Relaxed structures from a DFT study of a Si vacancy near the interface of Si3N4 on Si(001)

They can include metastable forms and reference structures, such as a clean host or a free molecule. Learned potentials proposed many of the starting structures, and made any amorphous part.

A periodic cell (H18N72Si162, charge -4), relaxed in r2SCAN:
252
Lattice="11.5491 0 0 0 11.5491 0 0.5542 0.4135 28.1478" pbc="T T T"
N 6.85 3.539 0.026
N 11.381 5.041 0.068
Si 6.564 8.958 0.108
N 6.538 10.646 0.118
H 0.171 5.946 0.369
N 4.037 3.932 0.461
N 4.149 0.216 0.573
Si 9.7 0.454 0.832
Si 9.919 4.565 1.001
Si 9.716 8.464 1
Si 2.475 3.473 1.165
Si 5.639 3.807 1.236
Si 2.538 11.523 1.261
Si 2.806 7.745 1.359
Si 5.638 11.426 1.436
Si 5.203 7.833 1.583
Si 9.959 2.376 2.245
Si 2.112 5.682 2.375
Si 9.764 6.393 2.402
Si 5.895 5.809 2.543
Si 9.624 10.204 2.509
Si 5.994 1.928 2.605
Si 2.142 9.653 2.611
Si 2.251 1.816 2.721
Si 5.736 9.689 2.956
Si 0.185 2.142 3.823
Si 8.036 2.152 3.766
Si 0.181 6.109 3.751
Si 7.873 6.094 3.825
Si 0.083 9.9 3.829
Si 3.962 5.79 3.911
Si 7.834 9.86 4.012
Si 4.134 1.926 4.077
Si 3.842 9.743 4.236
Si 0.158 4.128 5.118
Si 7.943 4.095 5.13
Si 11.598 7.954 5.237
Si 11.61 0.239 5.273
Si 7.989 0.273 5.31
Si 4.039 3.934 5.316
Si 7.954 7.912 5.332
Si 3.944 7.719 5.36
Si 4.002 0.121 5.533
Si 2.045 4.039 6.572
Si 6.022 4.039 6.57
Si 9.824 4.089 6.561
Si 1.983 7.887 6.619
Si 5.96 7.881 6.606
Si 1.976 0.176 6.693
Si 6.039 0.161 6.693
Si 9.799 8.21 6.823
Si 9.807 11.469 6.815
Si 9.805 2.092 7.835
Si 9.806 6.059 7.872
Si 2.015 2.142 7.98
Si 5.988 2.138 7.975
Si 2.03 5.955 7.954
Si 5.979 5.957 7.953
Si 1.946 9.771 8.044
Si 6.074 9.759 8.044
Si 8.232 9.714 9.103
Si 11.352 9.725 9.119
Si 4.009 9.781 9.233
Si 4.001 2.149 9.275
Si 7.937 2.124 9.298
Si 11.644 2.124 9.329
Si 4.001 5.971 9.266
Si 7.91 5.976 9.3
Si 11.673 5.96 9.324
Si 7.904 11.637 10.499
Si 11.691 11.631 10.522
Si 4.01 0.167 10.57
Si 3.991 4.075 10.654
Si 7.877 4.066 10.671
Si 11.702 4.06 10.698
Si 4.005 7.874 10.669
Si 7.874 7.909 10.65
Si 11.705 7.907 10.657
Si 2.062 0.202 11.891
Si 5.977 0.218 11.857
Si 9.792 11.669 11.902
Si 5.914 4.086 12.015
Si 5.938 7.832 12.039
Si 9.786 7.786 12.041
Si 2.094 4.082 12.067
Si 9.789 4.069 12.062
Si 2.081 7.834 12.06
Si 9.799 2.045 13.227
Si 5.97 9.871 13.23
Si 2.141 2.092 13.314
Si 5.871 2.115 13.274
Si 9.788 9.756 13.301
Si 2.065 9.857 13.28
Si 5.866 5.928 13.521
Si 2.14 5.947 13.56
Si 9.793 5.932 13.55
Si 7.845 2.019 14.497
Si 4.038 10.023 14.531
Si 11.722 2.023 14.562
Si 7.858 9.74 14.637
Si 11.699 9.777 14.674
Si 4.018 2.201 14.767
Si 7.799 5.845 14.882
Si 11.758 5.922 14.947
Si 4.018 5.916 15.084
Si 4.109 8.217 15.938
Si 7.837 11.715 15.899
Si 11.639 11.719 15.992
Si 4.003 0.282 16.098
Si 7.854 3.741 16.054
Si 11.719 3.79 16.076
Si 7.758 7.865 16.116
Si 11.832 7.975 16.215
Si 3.991 3.805 16.555
H 9.6 9.783 17.156
Si 9.676 0.674 17.259
Si 9.791 3.153 17.256
Si 9.729 8.289 17.283
Si 5.894 8.525 17.435
Si 2.349 8.672 17.373
Si 6.017 11.694 17.366
Si 1.984 11.78 17.379
Si 6.157 3.211 17.622
Si 1.812 3.303 17.713
N 6.057 10.125 18.171
N 2.107 10.242 18.256
N 6.279 1.535 18.455
N 1.616 1.628 18.48
N 2.77 7.438 18.551
N 5.657 7.378 18.738
H 6.362 6.645 18.756
N 9.806 3.99 18.868
N 6.651 4.329 18.94
N 1.338 4.519 18.942
H 11.579 7.185 18.908
H 6.812 10.087 18.866
N 4.021 5.105 19.444
Si 4.18 6.838 19.4
N 11.127 9.883 19.442
Si 9.922 11.149 19.374
Si 1.356 7.337 19.535
Si 9.819 8.7 19.593
Si 8.228 4.058 19.658
Si 11.331 4.239 19.748
Si 1.242 10.145 19.779
Si 0.775 1.357 20.035
N 8.745 10.066 20.11
N 10.662 0.853 20.227
Si 6.415 1.678 20.2
Si 5.375 4.299 20.177
Si 2.47 4.895 20.255
H 10.043 1.641 20.384
N 7.825 2.612 20.609
N 1.63 8.734 20.555
N 5.109 2.703 20.698
N 0.497 2.912 20.651
N 1.744 6.333 20.816
N 1.587 11.529 20.807
H 4.006 10.254 20.867
N 9.3 7.753 20.982
H 6.145 8.693 21.001
N 8.395 5.04 21.08
N 4.155 7.174 21.186
N 10.953 5.059 21.266
N 5.993 0.558 21.501
Si 2.576 7.723 21.531
H 6.519 5.787 21.603
Si 8.359 9.213 21.589
N 5.781 5.097 21.662
Si 9.596 6.143 21.678
N 6.628 9.218 21.73
N 3.086 4.372 21.808
N 3.991 10.393 21.879
Si 11.25 3.478 22.037
Si 8.302 3.579 21.985
Si 4.89 1.793 22.152
Si 4.285 5.701 22.207
Si 2.651 11.469 22.225
Si 5.705 10.57 22.291
N 3.174 1.571 22.358
N 9.786 2.767 22.375
H 11.592 8.755 22.488
Si 2.506 3.103 22.831
H 11.024 11.557 22.801
N 11.306 7.966 23.056
N 2.409 8.075 23.119
N 0.822 3.037 23.213
N 8.968 9.534 23.223
N 9.287 6.409 23.415
N 7.993 3.8 23.697
N 5.442 2.027 23.811
Si 9.815 8.08 23.837
N 2.098 10.835 23.803
N 10.892 11.513 23.811
N 8.223 0.937 23.852
Si 9.107 2.407 23.898
N 4.217 5.939 23.912
Si 1.104 7.428 23.942
N 6.054 10.816 23.998
N 1.355 5.784 24.096
H 4.439 7.918 24.232
Si 9.227 11.072 24.183
Si 2.67 9.245 24.323
Si 6.588 0.875 24.447
N 3.084 3.523 24.368
Si 8.389 5.316 24.481
H 0.601 5.274 24.553
Si 2.826 5.196 24.749
N 4.307 8.819 24.681
Si 11.987 2.742 24.841
Si 0.8 11.537 24.781
N 7.039 6.289 24.877
Si 5.492 5.633 25.02
N 10.281 2.508 25.062
Si 4.465 2.786 25.072
N 1.401 8.436 25.33
Si 5.569 9.758 25.293
N 1.3 1.483 25.525
N 10.089 8.399 25.555
N 5.234 4.132 25.786
N 8.799 10.828 25.85
N 11.944 4.08 25.903
N 9.109 4.87 26.006
N 6.576 1.006 26.183
N 11.888 10.716 26.152
N 3.926 1.718 26.308
Si 10.302 3.711 26.256
N 6.977 8.832 26.256
Si 11.659 9.04 26.279
Si 6.766 7.079 26.441
Si 8.801 9.218 26.366
N 2.813 5.333 26.482
N 4.737 10.578 26.503
N 5.19 6.513 26.558
Si 5.037 0.624 27.013
Si 2.308 1.71 26.951
H 4.077 10.017 27.027
Si 8 11.935 27.041
Si 4.44 5.058 27.079
Si 1.414 4.571 27.171
H 10.254 3.23 27.629
Si 8.589 5.08 27.693
N 7.806 6.585 27.662
Si 11.989 11.082 27.844
N 9.047 1.319 27.886
N 2.062 3.176 27.927
N 11.592 9.249 28.03
N 2.039 11.877 27.993
H 7.747 2.985 28.137
H 8.363 7.313 28.096
H 3.002 8.347 28.066
N 8.836 9.007 28.071

A periodic cell (H18N72Si162, charge -4), relaxed in r2SCAN:
252
Lattice="11.5491 0 0 0 11.5491 0 0.5542 0.4135 28.1478" pbc="T T T"
H 7.182 2.557 0.012
N 6.841 3.524 0.053
N 11.373 5.032 0.071
Si 6.559 8.95 0.101
N 6.538 10.639 0.13
H 0.163 5.936 0.377
N 4.03 3.938 0.468
N 4.143 0.21 0.572
Si 9.697 0.452 0.83
Si 9.907 4.557 0.997
Si 9.713 8.46 0.995
Si 2.471 3.475 1.171
Si 5.623 3.802 1.256
Si 2.533 11.521 1.262
Si 2.799 7.743 1.359
Si 5.626 11.418 1.442
Si 5.192 7.835 1.589
Si 9.943 2.376 2.242
Si 2.123 5.678 2.377
Si 9.759 6.391 2.394
Si 9.621 10.201 2.504
Si 5.936 1.915 2.636
Si 5.863 5.809 2.555
Si 2.141 9.653 2.614
Si 2.253 1.813 2.725
Si 5.682 9.69 2.971
Si 7.999 2.166 3.747
Si 0.183 6.086 3.729
Si 0.181 2.154 3.803
Si 7.858 6.07 3.803
Si 0.082 9.896 3.822
Si 3.94 5.811 3.938
Si 7.802 9.859 3.975
Si 4.084 1.876 4.157
Si 3.803 9.732 4.282
Si 0.187 4.123 5.12
Si 7.925 4.089 5.14
Si 0.155 0.254 5.238
Si 0.209 7.933 5.206
Si 7.842 0.278 5.258
Si 4.029 3.932 5.314
Si 7.829 7.905 5.286
Si 3.813 7.732 5.448
Si 3.852 11.617 5.651
Si 9.833 4.081 6.535
Si 9.776 0.172 6.602
Si 6.008 4.04 6.578
Si 2.063 4.059 6.59
Si 5.879 7.881 6.624
Si 9.814 7.918 6.562
Si 5.949 0.153 6.72
Si 1.94 8.091 6.848
Si 1.836 11.589 6.913
Si 9.832 2.155 7.914
Si 2.05 6.001 7.924
Si 9.843 5.991 7.933
Si 2.023 2.147 7.955
Si 5.966 2.141 7.985
Si 5.961 5.955 7.964
Si 10.05 9.809 7.981
Si 5.923 9.758 8.071
Si 0.998 9.844 8.681
Si 3.779 9.765 9.195
Si 3.989 2.138 9.293
Si 7.921 2.152 9.303
Si 0.196 5.997 9.347
Si 3.995 5.984 9.284
Si 7.905 5.977 9.298
Si 7.991 9.759 9.252
Si 11.708 2.159 9.367
Si 0.296 11.597 10.412
Si 7.953 0.168 10.574
Si 0.301 8.024 10.551
Si 4.05 11.677 10.554
Si 4.006 4.074 10.656
Si 7.895 4.082 10.691
Si 11.72 4.1 10.706
Si 4.045 7.906 10.661
Si 7.945 7.865 10.711
Si 9.937 11.647 11.839
Si 2.122 0.22 11.895
Si 5.988 0.223 11.875
Si 5.928 4.092 12.02
Si 2.128 7.839 12.049
Si 5.961 7.845 12.048
Si 9.94 7.803 11.991
Si 2.115 4.093 12.072
Si 9.819 4.083 12.069
Si 9.858 2.03 13.187
Si 6.007 9.877 13.244
Si 2.172 2.102 13.318
Si 5.921 2.124 13.284
Si 9.847 9.756 13.277
Si 2.108 9.864 13.272
Si 5.918 5.933 13.528
Si 9.831 5.963 13.527
Si 2.162 5.963 13.552
Si 7.908 2.017 14.484
Si 4.069 10.025 14.541
Si 11.754 2.029 14.562
Si 7.911 9.743 14.623
Si 11.744 9.785 14.667
Si 4.055 2.193 14.764
Si 7.853 5.846 14.884
Si 11.783 5.932 14.942
Si 4.042 5.932 15.07
Si 4.144 8.219 15.945
Si 7.874 11.716 15.89
Si 7.888 3.744 16.05
Si 11.671 11.723 15.99
Si 4.038 0.282 16.103
Si 11.73 3.799 16.072
Si 7.793 7.869 16.108
Si 11.862 7.982 16.212
Si 4.034 3.807 16.543
H 9.625 9.787 17.166
Si 9.706 0.676 17.257
Si 9.813 3.148 17.257
Si 9.759 8.293 17.282
Si 5.93 8.52 17.436
Si 2.378 8.677 17.37
Si 6.052 11.689 17.363
Si 2.015 11.785 17.377
Si 6.19 3.189 17.607
Si 1.831 3.31 17.701
N 6.087 10.12 18.171
N 2.133 10.245 18.258
N 6.305 1.519 18.464
N 1.645 1.637 18.477
N 2.799 7.441 18.551
N 5.689 7.375 18.743
H 6.388 6.636 18.756
N 9.827 3.984 18.871
N 6.671 4.314 18.933
N 1.358 4.519 18.938
H 11.607 7.184 18.898
H 6.839 10.085 18.869
N 4.041 5.104 19.443
Si 4.207 6.837 19.399
N 11.149 9.88 19.447
Si 9.946 11.148 19.37
Si 1.381 7.337 19.529
Si 9.839 8.699 19.593
Si 8.246 4.05 19.654
Si 11.351 4.239 19.746
Si 1.264 10.145 19.777
Si 0.798 1.361 20.029
N 8.767 10.066 20.111
N 10.685 0.855 20.222
Si 6.432 1.67 20.203
Si 5.395 4.291 20.169
Si 2.489 4.894 20.251
H 10.065 1.645 20.361
N 7.84 2.607 20.613
N 1.653 8.734 20.553
N 5.124 2.698 20.697
N 0.516 2.914 20.652
N 1.762 6.332 20.812
N 1.606 11.531 20.804
H 4.014 10.245 20.872
N 9.314 7.752 20.984
H 6.161 8.697 20.994
N 8.409 5.037 21.076
N 4.174 7.17 21.189
N 10.968 5.058 21.266
N 6.006 0.557 21.511
Si 2.593 7.72 21.529
H 6.531 5.784 21.598
Si 8.372 9.213 21.585
N 5.797 5.089 21.659
Si 9.608 6.14 21.677
N 6.642 9.219 21.726
N 3.099 4.369 21.808
N 4.002 10.39 21.883
Si 11.261 3.476 22.035
Si 8.312 3.579 21.983
Si 4.902 1.792 22.152
Si 4.3 5.694 22.204
Si 2.662 11.468 22.223
Si 5.716 10.568 22.291
N 3.185 1.569 22.36
N 9.796 2.768 22.378
H 11.595 8.744 22.478
Si 2.514 3.101 22.829
H 11.026 11.559 22.803
N 11.311 7.961 23.055
N 2.416 8.073 23.117
N 0.83 3.034 23.213
N 8.974 9.531 23.226
N 9.293 6.404 23.417
N 7.998 3.796 23.696
N 5.448 2.025 23.817
Si 9.819 8.075 23.835
N 2.104 10.834 23.803
N 10.896 11.511 23.813
N 8.228 0.934 23.858
Si 9.113 2.404 23.898
N 4.225 5.933 23.91
Si 1.111 7.425 23.938
N 6.06 10.811 24.003
N 1.362 5.782 24.094
H 4.444 7.916 24.23
Si 9.231 11.068 24.186
Si 2.674 9.243 24.32
Si 6.592 0.871 24.45
N 3.089 3.52 24.369
H 0.605 5.272 24.546
Si 8.391 5.31 24.481
Si 2.831 5.193 24.747
N 4.31 8.814 24.684
Si 11.99 2.741 24.84
Si 0.805 11.535 24.78
N 7.042 6.286 24.881
Si 5.495 5.628 25.022
N 10.284 2.504 25.064
Si 4.468 2.783 25.074
N 1.405 8.434 25.328
Si 5.569 9.755 25.293
N 1.301 1.482 25.527
N 10.092 8.393 25.556
N 5.237 4.129 25.793
N 11.943 4.081 25.902
N 8.801 10.823 25.855
N 9.099 4.856 26.014
N 6.575 0.998 26.189
N 11.892 10.713 26.151
N 3.926 1.716 26.31
Si 10.303 3.706 26.259
N 6.977 8.828 26.267
Si 11.661 9.036 26.276
Si 6.766 7.072 26.444
Si 8.805 9.212 26.368
N 2.812 5.33 26.482
N 4.737 10.572 26.506
N 5.189 6.511 26.559
Si 5.034 0.619 27.013
Si 2.307 1.71 26.952
H 4.073 10.011 27.025
Si 7.997 11.928 27.046
Si 4.439 5.056 27.082
Si 1.412 4.569 27.171
H 10.267 3.226 27.633
Si 8.575 5.065 27.699
N 7.796 6.573 27.671
Si 11.988 11.079 27.842
N 9.042 1.316 27.889
N 2.06 3.174 27.931
N 11.589 9.246 28.029
N 2.035 11.877 27.994
H 8.361 7.298 28.102
H 2.992 8.344 28.067
N 8.834 8.997 28.072

A periodic cell (H18N72Si162, charge -3, net moment 1 μB), relaxed in r2SCAN:
252
Lattice="11.5491 0 0 0 11.5491 0 0.5542 0.4135 28.1478" pbc="T T T"
H 7.176 2.561 0.033
N 6.837 3.53 0.074
N 11.374 5.03 0.078
Si 6.554 8.951 0.091
N 6.536 10.64 0.135
H 0.144 5.95 0.357
N 4.023 3.938 0.472
N 4.138 0.213 0.573
Si 9.692 0.453 0.825
Si 9.905 4.554 0.995
Si 9.707 8.463 0.992
Si 2.465 3.474 1.171
Si 5.61 3.806 1.266
Si 2.529 11.522 1.259
Si 2.792 7.742 1.357
Si 5.619 11.417 1.44
Si 5.186 7.84 1.583
Si 9.936 2.372 2.241
Si 2.114 5.68 2.379
Si 9.749 6.389 2.391
Si 9.612 10.203 2.502
Si 5.926 1.912 2.642
Si 5.843 5.82 2.567
Si 2.134 9.652 2.611
Si 2.245 1.811 2.724
Si 5.671 9.689 2.971
Si 7.992 2.165 3.748
Si 0.171 6.079 3.723
Si 0.175 2.155 3.801
Si 7.848 6.067 3.8
Si 11.623 9.899 3.815
Si 3.921 5.823 3.962
Si 7.793 9.859 3.971
Si 4.071 1.875 4.158
Si 3.793 9.738 4.281
Si 0.179 4.121 5.118
Si 7.919 4.088 5.138
Si 0.145 0.256 5.231
Si 0.179 7.931 5.19
Si 7.831 0.277 5.254
Si 4.027 3.931 5.316
Si 7.812 7.903 5.276
Si 3.8 7.756 5.474
Si 3.843 11.613 5.657
Si 9.828 4.076 6.532
Si 9.767 0.177 6.593
Si 6.007 4.038 6.577
Si 2.059 4.054 6.581
Si 5.875 7.878 6.629
Si 9.793 7.905 6.552
Si 5.944 0.155 6.719
Si 1.882 8.064 6.855
Si 1.82 11.606 6.917
Si 9.831 2.153 7.914
Si 2.044 5.98 7.933
Si 9.838 5.984 7.932
Si 5.968 2.141 7.985
Si 2.022 2.155 7.962
Si 5.962 5.95 7.965
Si 10.044 9.802 7.953
Si 5.937 9.757 8.065
Si 0.967 9.847 8.644
Si 3.813 9.772 9.211
Si 3.994 2.14 9.293
Si 7.922 2.15 9.303
Si 0.19 5.973 9.349
Si 3.998 5.985 9.284
Si 7.906 5.968 9.298
Si 8.002 9.75 9.261
Si 11.707 2.159 9.365
Si 0.323 11.596 10.396
Si 0.318 8 10.541
Si 7.963 0.165 10.571
Si 4.069 11.684 10.558
Si 4.009 4.076 10.656
Si 7.9 4.075 10.693
Si 11.726 4.088 10.72
Si 4.059 7.904 10.665
Si 7.951 7.855 10.709
Si 9.95 11.63 11.825
Si 2.139 0.213 11.895
Si 6.003 0.222 11.879
Si 5.932 4.09 12.02
Si 9.947 7.808 11.983
Si 2.125 4.088 12.078
Si 9.823 4.072 12.074
Si 2.144 7.834 12.054
Si 5.971 7.839 12.051
Si 9.875 2.015 13.182
Si 6.016 9.873 13.244
Si 2.18 2.096 13.315
Si 5.933 2.122 13.283
Si 9.855 9.753 13.277
Si 2.114 9.859 13.274
Si 5.927 5.928 13.528
Si 9.849 5.957 13.526
Si 2.172 5.955 13.562
Si 7.92 2.007 14.477
Si 4.077 10.021 14.538
Si 11.764 2.023 14.561
Si 7.918 9.739 14.623
Si 11.75 9.781 14.668
Si 4.063 2.187 14.758
Si 7.863 5.847 14.878
Si 11.793 5.928 14.948
Si 4.056 5.93 15.074
Si 4.146 8.221 15.947
Si 7.884 11.713 15.889
Si 7.908 3.736 16.04
Si 11.676 11.72 15.99
Si 4.043 0.278 16.102
Si 11.741 3.793 16.071
Si 7.8 7.866 16.11
Si 11.864 7.981 16.214
Si 4.033 3.801 16.539
H 9.63 9.786 17.155
Si 9.714 0.672 17.258
Si 9.824 3.147 17.261
Si 9.763 8.293 17.286
Si 5.934 8.524 17.438
Si 2.381 8.676 17.374
Si 6.059 11.693 17.359
Si 2.018 11.784 17.38
Si 6.202 3.204 17.609
Si 1.835 3.308 17.706
N 6.101 10.126 18.164
N 2.134 10.245 18.255
N 6.31 1.533 18.45
N 1.649 1.636 18.476
N 2.8 7.439 18.548
N 5.687 7.381 18.742
H 6.4 6.656 18.779
N 9.832 3.987 18.868
N 6.677 4.324 18.93
N 1.363 4.518 18.937
H 11.61 7.183 18.895
H 6.85 10.09 18.866
N 4.045 5.105 19.438
Si 4.208 6.838 19.401
N 11.151 9.881 19.444
Si 9.948 11.148 19.375
Si 1.382 7.336 19.529
Si 9.841 8.7 19.598
Si 8.252 4.056 19.655
Si 11.356 4.242 19.749
Si 1.266 10.145 19.778
Si 0.801 1.361 20.032
N 8.769 10.068 20.111
N 10.688 0.858 20.22
Si 6.434 1.676 20.199
Si 5.398 4.296 20.169
Si 2.494 4.894 20.252
H 10.067 1.646 20.366
N 1.656 8.733 20.549
N 7.842 2.611 20.607
N 5.125 2.701 20.69
N 0.519 2.915 20.652
N 1.764 6.331 20.811
N 1.609 11.531 20.802
H 4.013 10.245 20.873
N 9.314 7.753 20.984
H 6.16 8.695 20.997
N 8.412 5.039 21.076
N 4.175 7.17 21.189
N 10.97 5.059 21.267
N 6.007 0.559 21.502
Si 2.594 7.72 21.53
H 6.534 5.787 21.601
Si 8.372 9.214 21.588
N 5.8 5.092 21.658
Si 9.611 6.142 21.68
N 6.642 9.221 21.725
N 3.103 4.369 21.807
N 4.003 10.392 21.884
Si 11.261 3.476 22.035
Si 8.313 3.58 21.983
Si 4.902 1.795 22.148
Si 4.302 5.694 22.206
Si 2.664 11.47 22.225
Si 5.717 10.57 22.289
N 3.186 1.572 22.356
N 9.796 2.768 22.378
H 11.593 8.755 22.49
Si 2.515 3.103 22.829
H 11.024 11.56 22.804
N 11.309 7.962 23.055
N 2.415 8.075 23.117
N 0.83 3.035 23.213
N 8.973 9.532 23.228
N 9.293 6.404 23.42
N 7.997 3.798 23.696
N 5.447 2.026 23.814
Si 9.818 8.076 23.837
N 2.103 10.837 23.804
N 10.895 11.513 23.815
N 8.226 0.936 23.858
Si 9.111 2.406 23.898
N 4.226 5.934 23.912
Si 1.109 7.426 23.938
N 6.059 10.813 24.001
N 1.362 5.783 24.091
H 4.442 7.918 24.231
Si 9.23 11.07 24.187
Si 2.672 9.245 24.32
Si 6.591 0.873 24.449
N 3.088 3.521 24.369
H 0.604 5.272 24.54
Si 8.389 5.311 24.483
Si 2.83 5.194 24.746
N 4.307 8.816 24.687
Si 11.988 2.744 24.84
Si 0.804 11.537 24.78
N 7.042 6.289 24.885
Si 5.495 5.629 25.024
N 10.282 2.506 25.066
Si 4.467 2.784 25.073
N 1.403 8.435 25.328
Si 5.565 9.759 25.292
N 1.297 1.485 25.53
N 10.091 8.394 25.558
N 5.237 4.129 25.795
N 11.94 4.085 25.901
N 8.8 10.826 25.858
N 9.091 4.853 26.02
N 6.571 0.998 26.189
N 11.89 10.714 26.151
N 3.922 1.72 26.312
Si 10.3 3.707 26.26
N 6.975 8.831 26.273
Si 11.66 9.037 26.275
Si 6.764 7.072 26.447
Si 8.805 9.215 26.367
N 2.81 5.33 26.483
N 4.736 10.574 26.509
N 5.188 6.51 26.564
Si 5.029 0.622 27.011
Si 2.303 1.713 26.952
H 4.062 10.016 27.017
Si 7.992 11.931 27.047
Si 4.437 5.055 27.082
Si 1.409 4.572 27.168
H 10.274 3.229 27.636
Si 8.568 5.066 27.702
N 7.79 6.575 27.681
Si 11.984 11.081 27.84
N 9.033 1.323 27.893
N 2.054 3.178 27.936
N 11.586 9.249 28.031
N 2.029 11.881 27.997
H 8.364 7.3 28.099
H 2.978 8.34 28.067
N 8.83 8.998 28.073
